Relaxed structures from a DFT study of these cases:
- HfCl4 adsorbed on a full inhibitor layer of acetone (bound by acetone → C3H5O* + ½ H2; 4.4 per nm²) on bare Ru(0001)
- the reaction HfCl4 → HfCl3* + Cl* at a full inhibitor layer of acetone (bound by acetone → C3H5O* + ½ H2; 4.4 per nm²) on bare Ru(0001)
- the reaction [C3H5O]* + HfCl4 → Cl* + [C3H5O]HfCl3* at a full inhibitor layer of acetone (bound by acetone → C3H5O* + ½ H2; 4.4 per nm²) on bare Ru(0001)
- HfCl4 adsorbed on a full inhibitor layer of acetone (bound by acetone → C3H5O* + ½ H2; 4.4 per nm²), less one molecule per cell, on bare Ru(0001)
- the reaction HfCl4 → HfCl3* + Cl* at a full inhibitor layer of acetone (bound by acetone → C3H5O* + ½ H2; 4.4 per nm²), less one molecule per cell, on bare Ru(0001)

They can include metastable forms and reference structures, such as a clean host or a free molecule. Learned potentials proposed many of the starting structures, and made any amorphous part.

A slab (C21Cl4H35HfO7Ru100), relaxed in r2SCAN+rVV10 with the first 50 atoms held:
168
Lattice="13.485 0 0 -6.7425 11.6784 0 0 0 27.5" pbc="T T F"
Ru 0 1.557 6
Ru 2.697 1.557 6
Ru 5.394 1.557 6
Ru 8.091 1.557 6
Ru 10.788 1.557 6
Ru -1.349 3.893 6
Ru 1.348 3.893 6
Ru 4.045 3.893 6
Ru 6.742 3.893 6
Ru 9.439 3.893 6
Ru -2.697 6.229 6
Ru 0 6.229 6
Ru 2.697 6.229 6
Ru 5.394 6.229 6
Ru 8.091 6.229 6
Ru -4.046 8.564 6
Ru -1.349 8.564 6
Ru 1.348 8.564 6
Ru 4.045 8.564 6
Ru 6.742 8.564 6
Ru -5.394 10.9 6
Ru -2.697 10.9 6
Ru 0 10.9 6
Ru 2.697 10.9 6
Ru 5.394 10.9 6
Ru 1.348 0.779 8.126
Ru 4.045 0.779 8.126
Ru 6.742 0.779 8.126
Ru 9.439 0.779 8.126
Ru 12.136 0.779 8.126
Ru 0 3.114 8.126
Ru 2.697 3.114 8.126
Ru 5.394 3.114 8.126
Ru 8.091 3.114 8.126
Ru 10.788 3.114 8.126
Ru -1.349 5.45 8.126
Ru 1.348 5.45 8.126
Ru 4.045 5.45 8.126
Ru 6.742 5.45 8.126
Ru 9.439 5.45 8.126
Ru -2.697 7.786 8.126
Ru 0 7.786 8.126
Ru 2.697 7.786 8.126
Ru 5.394 7.786 8.126
Ru 8.091 7.786 8.126
Ru -4.046 10.121 8.126
Ru -1.349 10.121 8.126
Ru 1.348 10.121 8.126
Ru 4.045 10.121 8.126
Ru 6.742 10.121 8.126
Ru -0.018 1.56 10.245
Ru 8.099 1.56 10.194
Ru 9.46 3.913 10.248
Ru -2.712 6.233 10.227
Ru 2.7 6.215 10.25
Ru 5.402 6.226 10.238
Ru -4.048 8.571 10.23
Ru 1.334 8.551 10.245
Ru 4.039 8.571 10.217
Ru 6.741 8.564 10.242
Ru -5.389 10.891 10.241
Ru -0.015 10.903 10.215
Ru 5.391 10.91 10.245
Ru 2.697 1.557 10.274
Ru 5.382 1.552 10.271
Ru 10.775 1.553 10.263
Ru -1.358 3.899 10.256
Ru 1.362 3.894 10.268
Ru 4.044 3.878 10.283
Ru 6.73 3.897 10.264
Ru 0.002 6.234 10.266
Ru 8.113 6.218 10.265
Ru -1.356 8.547 10.272
Ru -2.701 10.898 10.274
Ru 2.691 10.921 10.25
Ru 6.776 0.789 12.237
Ru 8.107 3.137 12.245
Ru 2.734 7.797 12.244
Ru 1.271 0.78 12.279
Ru 9.388 0.754 12.341
Ru 12.147 0.754 12.318
Ru 2.703 3.077 12.348
Ru 10.803 3.083 12.321
Ru 0.004 3.159 12.291
Ru -1.331 5.447 12.311
Ru 1.39 5.477 12.324
Ru 4.073 5.467 12.309
Ru 6.733 5.458 12.269
Ru -2.764 7.725 12.302
Ru 5.351 7.806 12.254
Ru -4.062 10.088 12.274
Ru -1.376 10.117 12.317
Ru 1.322 10.092 12.262
Ru 4.027 10.125 12.262
Ru 6.748 10.105 12.302
Ru 4.026 0.745 12.398
Ru 5.437 3.107 12.367
Ru -0.009 7.816 12.363
Ru 8.026 7.784 12.354
Ru 9.447 5.406 12.521
H 2.822 0.365 13.795
H 8.15 3.142 14.092
O -3.611 6.892 14.145
H 0.714 0.863 14.235
C 8.763 4.121 14.216
Cl 3.989 8.688 14.242
H 1.362 9.793 14.18
C -0.41 0.748 14.283
C 0.754 8.842 14.273
O 0.089 3.392 14.376
C -1.162 5.416 14.416
C 7.471 7.234 14.394
C 8.816 7.714 14.406
O 6.546 10.099 14.426
O 2.694 2.903 14.464
O 10.787 2.95 14.456
C 3.997 5.556 14.453
O 1.642 5.722 14.452
H 7.259 6.177 14.542
O -1.189 10.155 14.512
H 4.026 4.466 14.554
Hf 5.89 0.571 14.656
C 3.548 0.719 14.664
H -0.594 6.302 14.709
Cl 8.563 0.578 14.783
H -0.803 1.598 14.825
H 6.738 7.895 14.843
H 1.356 8.082 14.754
H -3.402 9.404 14.805
H 8.088 4.681 14.859
H -2.128 5.548 14.913
C -0.496 9.078 14.859
C 6.05 11.163 14.889
Cl 5.828 3.033 14.986
C 9.857 3.578 15.003
C -0.445 4.298 15.027
C 2.734 5.901 15.043
H 4.845 5.976 14.995
C 3.048 1.943 15.198
C -4.292 8.921 15.217
H -5.112 9.629 15.275
H -3.194 11.562 15.373
H -1.973 7.789 15.725
H 4.195 11.476 15.876
C -1.054 8.308 16
C 5.195 11.1 16.114
H -4.045 8.595 16.236
H -0.334 7.586 16.379
C 9.808 3.703 16.49
C -0.273 4.221 16.519
C 2.688 6.42 16.453
H 3.279 7.336 16.521
H 5.117 10.08 16.483
C 2.901 2.123 16.677
H 0.786 4.364 16.743
H 8.868 3.274 16.847
H 9.805 4.761 16.77
H 1.668 6.619 16.778
H -1.289 9.036 16.784
H 12.35 0.075 16.888
H 1.862 1.903 16.947
H -0.542 3.222 16.868
H 3.108 3.159 16.945
H 10.645 3.193 16.96
H -0.86 4.971 17.046
Cl 6.076 0.192 17.084
H 3.155 5.696 17.125
H 3.56 1.457 17.233

A slab (C21Cl4H35HfO7Ru100), relaxed in r2SCAN+rVV10 with the first 50 atoms held:
168
Lattice="13.485 0 0 -6.7425 11.6784 0 0 0 27.5" pbc="T T F"
Ru 0 1.557 6
Ru 2.697 1.557 6
Ru 5.394 1.557 6
Ru 8.091 1.557 6
Ru 10.788 1.557 6
Ru -1.349 3.893 6
Ru 1.348 3.893 6
Ru 4.045 3.893 6
Ru 6.742 3.893 6
Ru 9.439 3.893 6
Ru -2.697 6.229 6
Ru 0 6.229 6
Ru 2.697 6.229 6
Ru 5.394 6.229 6
Ru 8.091 6.229 6
Ru -4.046 8.564 6
Ru -1.349 8.564 6
Ru 1.348 8.564 6
Ru 4.045 8.564 6
Ru 6.742 8.564 6
Ru -5.394 10.9 6
Ru -2.697 10.9 6
Ru 0 10.9 6
Ru 2.697 10.9 6
Ru 5.394 10.9 6
Ru 1.348 0.779 8.126
Ru 4.045 0.779 8.126
Ru 6.742 0.779 8.126
Ru 9.439 0.779 8.126
Ru 12.136 0.779 8.126
Ru 0 3.114 8.126
Ru 2.697 3.114 8.126
Ru 5.394 3.114 8.126
Ru 8.091 3.114 8.126
Ru 10.788 3.114 8.126
Ru -1.349 5.45 8.126
Ru 1.348 5.45 8.126
Ru 4.045 5.45 8.126
Ru 6.742 5.45 8.126
Ru 9.439 5.45 8.126
Ru -2.697 7.786 8.126
Ru 0 7.786 8.126
Ru 2.697 7.786 8.126
Ru 5.394 7.786 8.126
Ru 8.091 7.786 8.126
Ru -4.046 10.121 8.126
Ru -1.349 10.121 8.126
Ru 1.348 10.121 8.126
Ru 4.045 10.121 8.126
Ru 6.742 10.121 8.126
Ru -0.018 1.56 10.245
Ru 8.1 1.56 10.194
Ru 9.46 3.913 10.249
Ru -2.713 6.232 10.227
Ru 2.7 6.215 10.249
Ru 5.401 6.226 10.238
Ru -4.048 8.572 10.23
Ru 1.333 8.551 10.244
Ru 4.039 8.571 10.217
Ru 6.74 8.564 10.242
Ru -5.389 10.891 10.24
Ru -0.014 10.903 10.215
Ru 2.691 10.921 10.25
Ru 5.391 10.91 10.245
Ru 2.696 1.557 10.275
Ru 5.382 1.553 10.271
Ru 10.774 1.553 10.262
Ru -1.358 3.899 10.255
Ru 1.362 3.894 10.268
Ru 4.045 3.878 10.283
Ru 6.73 3.896 10.265
Ru 0.002 6.234 10.266
Ru 8.113 6.218 10.265
Ru -1.356 8.547 10.272
Ru -2.701 10.898 10.274
Ru 6.775 0.788 12.237
Ru 8.107 3.137 12.247
Ru 2.733 7.798 12.243
Ru 1.268 0.778 12.281
Ru 9.387 0.754 12.341
Ru 12.146 0.753 12.318
Ru 2.704 3.078 12.348
Ru 10.803 3.083 12.32
Ru 0.005 3.16 12.291
Ru -1.331 5.447 12.311
Ru 1.39 5.478 12.325
Ru 4.072 5.466 12.309
Ru 6.733 5.458 12.269
Ru -2.764 7.725 12.302
Ru 5.351 7.806 12.255
Ru -4.061 10.087 12.274
Ru -1.377 10.117 12.317
Ru 1.323 10.093 12.262
Ru 4.027 10.125 12.262
Ru 6.749 10.103 12.3
Ru 4.026 0.745 12.397
Ru 5.437 3.107 12.367
Ru -0.009 7.817 12.363
Ru 8.025 7.784 12.352
Ru 9.448 5.404 12.522
H 2.826 0.366 13.795
H 8.147 3.148 14.097
O -3.614 6.889 14.145
H 0.739 0.853 14.231
C 8.771 4.119 14.218
Cl 3.992 8.688 14.242
H 1.362 9.795 14.181
C -0.387 0.748 14.271
C 0.756 8.844 14.274
O 0.091 3.397 14.377
C -1.167 5.415 14.417
C 7.467 7.229 14.389
C 8.812 7.708 14.408
O 6.548 10.098 14.426
O 2.695 2.902 14.465
O 10.792 2.942 14.453
C 3.996 5.554 14.452
O 1.64 5.726 14.453
H 7.254 6.17 14.529
O -1.189 10.156 14.512
H 4.021 4.464 14.554
Hf 5.895 0.572 14.658
C 3.552 0.72 14.665
H -0.593 6.301 14.702
Cl 8.565 0.578 14.784
H -0.774 1.602 14.81
H 6.733 7.885 14.842
H 1.358 8.084 14.754
H -3.408 9.399 14.814
H 8.103 4.686 14.864
H -2.131 5.553 14.916
C -0.496 9.078 14.857
C 6.059 11.167 14.881
Cl 5.83 3.034 14.987
C 9.861 3.564 15.004
C -0.449 4.299 15.028
C 2.733 5.903 15.043
H 4.844 5.971 14.995
C 3.049 1.942 15.198
C -4.298 8.912 15.225
H -5.118 9.618 15.288
H -3.191 11.562 15.373
H -1.975 7.788 15.719
H 4.21 11.523 15.863
C -1.055 8.306 15.996
C 5.199 11.12 16.103
H -4.049 8.581 16.242
H -0.337 7.583 16.375
C 9.806 3.668 16.492
C -0.285 4.22 16.521
C 2.689 6.422 16.453
H 3.291 7.33 16.524
H 5.094 10.102 16.468
C 2.898 2.119 16.678
H 8.86 3.242 16.839
H 0.768 4.396 16.751
H 9.81 4.722 16.789
H 1.671 6.633 16.775
H -1.292 9.032 16.781
H 12.368 0.081 16.881
H 1.863 1.879 16.947
H -0.525 3.212 16.866
H 3.084 3.159 16.946
H 10.637 3.145 16.959
H -0.895 4.952 17.047
Cl 6.08 0.191 17.086
H 3.145 5.692 17.126
H 3.569 1.465 17.233

A slab (C21Cl4H35HfO7Ru100), relaxed in r2SCAN+rVV10 with the first 50 atoms held:
168
Lattice="13.485 0 0 -6.7425 11.6784 0 0 0 27.5" pbc="T T F"
Ru 0 1.557 6
Ru 2.697 1.557 6
Ru 5.394 1.557 6
Ru 8.091 1.557 6
Ru 10.788 1.557 6
Ru -1.349 3.893 6
Ru 1.348 3.893 6
Ru 4.045 3.893 6
Ru 6.742 3.893 6
Ru 9.439 3.893 6
Ru -2.697 6.229 6
Ru 0 6.229 6
Ru 2.697 6.229 6
Ru 5.394 6.229 6
Ru 8.091 6.229 6
Ru -4.046 8.564 6
Ru -1.349 8.564 6
Ru 1.348 8.564 6
Ru 4.045 8.564 6
Ru 6.742 8.564 6
Ru -5.394 10.9 6
Ru -2.697 10.9 6
Ru 0 10.9 6
Ru 2.697 10.9 6
Ru 5.394 10.9 6
Ru 1.348 0.779 8.126
Ru 4.045 0.779 8.126
Ru 6.742 0.779 8.126
Ru 9.439 0.779 8.126
Ru 12.136 0.779 8.126
Ru 0 3.114 8.126
Ru 2.697 3.114 8.126
Ru 5.394 3.114 8.126
Ru 8.091 3.114 8.126
Ru 10.788 3.114 8.126
Ru -1.349 5.45 8.126
Ru 1.348 5.45 8.126
Ru 4.045 5.45 8.126
Ru 6.742 5.45 8.126
Ru 9.439 5.45 8.126
Ru -2.697 7.786 8.126
Ru 0 7.786 8.126
Ru 2.697 7.786 8.126
Ru 5.394 7.786 8.126
Ru 8.091 7.786 8.126
Ru -4.046 10.121 8.126
Ru -1.349 10.121 8.126
Ru 1.348 10.121 8.126
Ru 4.045 10.121 8.126
Ru 6.742 10.121 8.126
Ru 0.016 1.567 10.246
Ru 2.704 1.551 10.245
Ru 5.398 1.556 10.231
Ru 8.084 1.554 10.247
Ru 10.795 1.559 10.24
Ru 4.049 3.898 10.244
Ru 9.444 3.88 10.246
Ru 2.697 6.233 10.249
Ru 5.396 6.228 10.23
Ru 8.089 6.232 10.232
Ru -4.061 8.555 10.249
Ru -1.348 8.555 10.243
Ru 4.03 8.568 10.232
Ru -1.352 3.893 10.265
Ru 1.346 3.91 10.258
Ru 6.752 3.895 10.255
Ru -2.707 6.232 10.261
Ru -0.009 6.226 10.265
Ru 1.349 8.564 10.252
Ru 6.749 8.566 10.251
Ru -5.394 10.897 10.257
Ru -2.708 10.911 10.256
Ru 0.006 10.902 10.258
Ru 2.71 10.882 10.256
Ru 5.39 10.894 10.259
Ru 9.431 0.74 12.268
Ru 1.375 0.76 12.271
Ru 6.749 0.793 12.283
Ru 12.2 0.783 12.285
Ru -0.002 3.135 12.307
Ru 2.696 3.092 12.276
Ru 5.417 3.107 12.296
Ru 10.772 3.079 12.313
Ru -1.37 5.438 12.33
Ru 9.428 5.432 12.29
Ru 1.387 5.482 12.332
Ru 4.042 5.454 12.314
Ru 6.713 5.468 12.264
Ru -2.714 7.795 12.293
Ru 0.005 7.791 12.315
Ru 2.721 7.828 12.267
Ru 5.379 7.791 12.281
Ru -4.042 10.123 12.303
Ru -1.365 10.135 12.264
Ru 6.751 10.134 12.282
Ru 4.056 0.805 12.398
Ru 8.107 3.151 12.365
Ru 1.314 10.123 12.359
Ru 4.027 10.155 12.372
Ru 8.055 7.797 12.453
H 9.774 0.449 14.146
C 6.707 7.195 14.059
C 4.934 1.776 14.158
H 5.251 2.873 14.213
C 8.558 4.299 14.207
H 9.271 5.185 14.203
H 5.704 7.7 14.23
O 2.715 2.658 14.27
Cl -2.716 9.305 14.261
C 3.652 11.174 14.272
O 12.432 0.668 14.381
O 10.426 2.838 14.387
O -0.131 3.195 14.391
O 1.563 5.372 14.442
O 0.207 7.891 14.405
H -0.439 10.433 14.428
C 3.53 1.643 14.498
C -1.345 5.257 14.456
C 3.902 5.597 14.473
H 6.665 6.197 14.509
H 3.867 6.7 14.471
C 7.792 8.058 14.543
H 6.602 9.858 14.46
C 0.631 10.215 14.48
H 5.642 1.166 14.724
C 9.197 3.11 14.68
H 7.666 4.572 14.762
H -0.644 6.046 14.762
C 0.853 8.865 14.896
H 3.041 10.544 14.908
C -0.801 4.02 15.032
C 2.646 5.162 15.035
H -2.288 5.5 14.961
C 4.838 11.641 14.963
H 4.764 5.268 15.056
C 7.388 9.399 15.087
H 1.145 10.969 15.069
H -5.255 10.085 15.156
H 2.03 0.443 15.424
O 8.679 7.438 15.432
H 2.843 8.408 15.499
C 3.073 0.718 15.588
H 8.695 1.237 15.627
H -3.055 11.501 15.66
C 8.549 2.306 15.771
H 7.483 2.518 15.85
C 1.856 8.526 15.964
H 6.945 9.278 16.084
C 2.587 4.566 16.409
H 1.581 7.574 16.415
C 5.036 11.34 16.416
H 3.125 1.26 16.541
C -0.996 3.755 16.495
H 1.71 3.935 16.515
H 3.489 3.99 16.614
H 4.763 10.308 16.644
H 9.021 2.581 16.721
H -2.065 3.651 16.691
H 1.928 9.304 16.723
H 6.061 11.539 16.722
H -0.479 2.843 16.792
H 11.105 0.306 16.993
H -0.647 4.608 17.082
H 2.539 5.377 17.146
Hf -3.881 7.321 17.068
Cl -1.568 7.628 17.168
Cl 9.088 5.213 17.924
Cl -4.826 8.909 18.475

A slab (C21Cl4H35HfO7Ru100), relaxed in r2SCAN+rVV10 with the first 50 atoms held:
168
Lattice="13.485 0 0 -6.7425 11.6784 0 0 0 27.5" pbc="T T F"
Ru 0 1.557 6
Ru 2.697 1.557 6
Ru 5.394 1.557 6
Ru 8.091 1.557 6
Ru 10.788 1.557 6
Ru -1.349 3.893 6
Ru 1.348 3.893 6
Ru 4.045 3.893 6
Ru 6.742 3.893 6
Ru 9.439 3.893 6
Ru -2.697 6.229 6
Ru 0 6.229 6
Ru 2.697 6.229 6
Ru 5.394 6.229 6
Ru 8.091 6.229 6
Ru -4.046 8.564 6
Ru -1.349 8.564 6
Ru 1.348 8.564 6
Ru 4.045 8.564 6
Ru 6.742 8.564 6
Ru -5.394 10.9 6
Ru -2.697 10.9 6
Ru 0 10.9 6
Ru 2.697 10.9 6
Ru 5.394 10.9 6
Ru 1.348 0.779 8.126
Ru 4.045 0.779 8.126
Ru 6.742 0.779 8.126
Ru 9.439 0.779 8.126
Ru 12.136 0.779 8.126
Ru 0 3.114 8.126
Ru 2.697 3.114 8.126
Ru 5.394 3.114 8.126
Ru 8.091 3.114 8.126
Ru 10.788 3.114 8.126
Ru -1.349 5.45 8.126
Ru 1.348 5.45 8.126
Ru 4.045 5.45 8.126
Ru 6.742 5.45 8.126
Ru 9.439 5.45 8.126
Ru -2.697 7.786 8.126
Ru 0 7.786 8.126
Ru 2.697 7.786 8.126
Ru 5.394 7.786 8.126
Ru 8.091 7.786 8.126
Ru -4.046 10.121 8.126
Ru -1.349 10.121 8.126
Ru 1.348 10.121 8.126
Ru 4.045 10.121 8.126
Ru 6.742 10.121 8.126
Ru 0.015 1.564 10.24
Ru 2.703 1.558 10.244
Ru 5.395 1.562 10.233
Ru 8.083 1.557 10.245
Ru 10.793 1.558 10.24
Ru 4.05 3.897 10.241
Ru 9.442 3.879 10.246
Ru 2.695 6.223 10.245
Ru 5.391 6.219 10.24
Ru 8.085 6.233 10.234
Ru -4.058 8.555 10.249
Ru -1.348 8.554 10.244
Ru 4.035 8.573 10.237
Ru 6.757 8.568 10.246
Ru -1.357 3.893 10.264
Ru 1.347 3.902 10.25
Ru 6.75 3.897 10.26
Ru -2.709 6.234 10.259
Ru -0.013 6.227 10.262
Ru 1.348 8.569 10.263
Ru -5.39 10.897 10.256
Ru -2.707 10.913 10.256
Ru 0.008 10.901 10.26
Ru 2.709 10.879 10.252
Ru 5.39 10.894 10.257
Ru 9.426 0.735 12.268
Ru 1.375 0.762 12.266
Ru 6.748 0.798 12.279
Ru 12.197 0.778 12.284
Ru -0.008 3.126 12.295
Ru 2.698 3.104 12.284
Ru 5.411 3.117 12.308
Ru 10.767 3.079 12.316
Ru -1.376 5.437 12.331
Ru 9.423 5.432 12.287
Ru 1.342 5.458 12.306
Ru 4.026 5.503 12.338
Ru 6.708 5.466 12.274
Ru -2.709 7.795 12.294
Ru -0.001 7.794 12.325
Ru 2.724 7.774 12.29
Ru 5.42 7.81 12.258
Ru -4.038 10.127 12.302
Ru -1.365 10.134 12.263
Ru 6.758 10.141 12.276
Ru 4.052 0.815 12.385
Ru 8.104 3.15 12.364
Ru 1.3 10.137 12.351
Ru 4.04 10.164 12.355
Ru 8.064 7.798 12.467
C 6.73 7.251 14.081
H 9.766 0.4 14.157
C 4.924 1.792 14.155
H 5.26 2.89 14.206
C 8.548 4.31 14.195
H 9.27 5.19 14.194
C 3.526 6.507 14.241
H 2.965 7.509 14.174
H 5.769 7.829 14.213
O 2.728 2.712 14.291
Cl -2.684 9.318 14.259
C 3.661 11.135 14.27
O 12.421 0.661 14.386
O 10.413 2.844 14.394
O -0.139 3.168 14.367
O 1.489 5.351 14.404
O 0.18 7.887 14.439
H -0.405 10.479 14.399
C 3.529 1.7 14.531
C -1.353 5.237 14.458
H 6.623 6.259 14.538
H 6.729 9.927 14.5
C 0.656 10.201 14.465
C 7.844 8.075 14.562
H 5.63 1.173 14.714
C 9.177 3.113 14.667
H 7.653 4.59 14.744
H -0.722 6.065 14.803
H -2.323 5.399 14.945
C 2.632 5.572 14.874
H 4.399 6.713 14.855
H 3.058 10.484 14.895
C -0.753 4.016 15.028
C 0.733 8.866 14.999
C 4.84 11.616 14.964
C 7.492 9.426 15.121
H 1.168 10.941 15.077
H -5.125 10.079 15.187
H 2.016 0.513 15.45
H 8.529 1.226 15.485
O 8.706 7.417 15.454
C 3.065 0.769 15.611
C 8.509 2.287 15.73
H -3.076 11.542 15.668
H 7.476 2.596 15.892
H 4.035 4.486 16.054
H 2.544 8.823 16.124
H 7.055 9.312 16.122
C 3.032 4.908 16.155
C 1.483 8.597 16.272
H 2.331 4.117 16.407
C 5.044 11.31 16.415
C -0.837 3.793 16.507
H 3.133 1.3 16.569
H 1.375 7.553 16.563
H 4.815 10.265 16.634
H 9.063 2.423 16.665
H 6.061 11.545 16.725
H -0.29 2.894 16.789
H -1.887 3.695 16.794
H 11.087 0.243 16.995
H -0.443 4.665 17.035
H 3.073 5.654 16.956
Hf -3.944 7.2 17.123
H 1.125 9.248 17.072
Cl -1.655 7.62 17.256
Cl 9.089 5.031 17.848
Cl -4.993 8.655 18.598

A slab (C18Cl4H30HfO6Ru100), relaxed in r2SCAN+rVV10 with the first 50 atoms held:
159
Lattice="13.485 0 0 -6.7425 11.6784 0 0 0 27.5" pbc="T T F"
Ru 0 1.557 6
Ru 2.697 1.557 6
Ru 5.394 1.557 6
Ru 8.091 1.557 6
Ru 10.788 1.557 6
Ru -1.349 3.893 6
Ru 1.348 3.893 6
Ru 4.045 3.893 6
Ru 6.742 3.893 6
Ru 9.439 3.893 6
Ru -2.697 6.229 6
Ru 0 6.229 6
Ru 2.697 6.229 6
Ru 5.394 6.229 6
Ru 8.091 6.229 6
Ru -4.046 8.564 6
Ru -1.349 8.564 6
Ru 1.348 8.564 6
Ru 4.045 8.564 6
Ru 6.742 8.564 6
Ru -5.394 10.9 6
Ru -2.697 10.9 6
Ru 0 10.9 6
Ru 2.697 10.9 6
Ru 5.394 10.9 6
Ru 1.348 0.779 8.126
Ru 4.045 0.779 8.126
Ru 6.742 0.779 8.126
Ru 9.439 0.779 8.126
Ru 12.136 0.779 8.126
Ru 0 3.114 8.126
Ru 2.697 3.114 8.126
Ru 5.394 3.114 8.126
Ru 8.091 3.114 8.126
Ru 10.788 3.114 8.126
Ru -1.349 5.45 8.126
Ru 1.348 5.45 8.126
Ru 4.045 5.45 8.126
Ru 6.742 5.45 8.126
Ru 9.439 5.45 8.126
Ru -2.697 7.786 8.126
Ru 0 7.786 8.126
Ru 2.697 7.786 8.126
Ru 5.394 7.786 8.126
Ru 8.091 7.786 8.126
Ru -4.046 10.121 8.126
Ru -1.349 10.121 8.126
Ru 1.348 10.121 8.126
Ru 4.045 10.121 8.126
Ru 6.742 10.121 8.126
Ru -0.008 1.552 10.243
Ru 5.4 1.555 10.215
Ru 10.78 1.561 10.234
Ru -2.695 6.224 10.232
Ru 8.09 6.223 10.24
Ru -4.046 8.577 10.232
Ru 1.338 8.557 10.223
Ru 4.038 8.558 10.246
Ru 2.701 1.548 10.255
Ru 8.091 1.554 10.276
Ru -1.344 3.871 10.255
Ru 1.349 3.889 10.266
Ru 4.039 3.894 10.252
Ru 6.748 3.9 10.257
Ru 9.438 3.879 10.253
Ru -0.006 6.228 10.257
Ru 2.69 6.219 10.258
Ru 5.401 6.222 10.255
Ru -1.346 8.561 10.273
Ru 6.735 8.586 10.261
Ru -5.403 10.883 10.269
Ru -2.706 10.891 10.26
Ru -0.013 10.905 10.264
Ru 2.702 10.914 10.261
Ru 5.392 10.915 10.264
Ru 1.356 0.757 12.264
Ru 6.744 0.775 12.297
Ru 9.44 0.768 12.291
Ru -0.009 3.106 12.283
Ru 2.7 3.06 12.319
Ru 5.411 3.099 12.278
Ru 8.102 3.111 12.343
Ru 10.794 3.141 12.326
Ru -1.318 5.436 12.261
Ru 1.355 5.43 12.342
Ru 4.035 5.423 12.33
Ru 6.759 5.458 12.308
Ru 9.49 5.479 12.263
Ru -2.728 7.72 12.304
Ru 2.679 7.78 12.259
Ru 5.361 7.784 12.275
Ru 8.047 7.773 12.346
Ru -4.066 10.125 12.286
Ru -1.378 10.092 12.339
Ru 1.343 10.117 12.301
Ru 4.034 10.07 12.273
Ru 12.127 0.75 12.443
Ru 4.057 0.765 12.359
Ru 0.005 7.791 12.371
Ru 6.756 10.153 12.352
C 5.052 1.691 14.084
O -3.61 6.589 14.086
C 0.879 8.786 14.141
H 5.316 2.795 14.189
C 7.468 6.78 14.206
H 1.201 9.887 14.201
O 2.806 2.486 14.313
H 7.427 5.656 14.25
C 11.18 0.522 14.405
O 10.673 3.552 14.428
C 8.784 7.339 14.381
O -1.325 9.654 14.374
C 12.621 0.465 14.494
C 3.658 1.472 14.453
H 8.59 1.865 14.509
C 8.384 2.948 14.521
O 1.488 5.274 14.457
C 3.869 5.379 14.478
Cl 4.277 8.814 14.503
H 5.798 1.08 14.608
C -0.49 8.663 14.574
H 3.848 11.306 14.575
H 4.034 6.438 14.725
H 1.6 8.166 14.673
O 6.468 10.855 14.693
H 10.736 1.414 14.827
H 6.673 7.234 14.784
H 0.905 1.648 14.948
H -0.626 2.541 14.932
C 9.552 3.648 15
H 4.659 4.832 15.002
H 7.495 3.14 15.122
C 2.562 5.075 15.065
H -3.509 8.97 15.095
C -0.153 1.591 15.202
C -4.449 8.468 15.337
H -5.246 9.21 15.287
H -4.416 11.658 15.251
H -1.851 7.216 15.385
C 3.302 0.42 15.463
H -2.692 11.307 15.481
H -0.135 6.826 15.626
C -0.867 7.633 15.596
C 9.483 4.469 16.249
H -0.228 1.486 16.292
H 8.587 5.093 16.251
H 10.371 5.087 16.354
H -4.39 8.089 16.365
Hf 5.694 10.048 16.366
H 3.239 0.88 16.458
C 2.475 4.624 16.489
H 3.123 3.76 16.636
H -0.906 8.124 16.577
H 1.451 4.372 16.756
H 9.398 3.792 17.105
H 2.847 5.421 17.14
Cl 5.96 7.848 17.177
Cl 3.776 10.897 17.397
Cl -6.155 10.952 17.789
